First-principles data

| Formula | Symmetry | Method | Ba 5p orbital occupancy per atom | Centre of gravity of the occupied Ba 5p states with respect to the Fermi energy [eV] | Sn 5s orbital occupancy per atom | Centre of gravity of the occupied Sn 5s states with respect to the Fermi energy [eV] | Sn 5p orbital occupancy per atom | Centre of gravity of the occupied Sn 5p states with respect to the Fermi energy [eV] |
|---|---|---|---|---|---|---|---|---|
| tetragonal BaMg4Sn3 | P4/mmm | r²SCAN | 6.0 | -14.23 | 1.7 | -7.73 | 4.2 | -2.35 |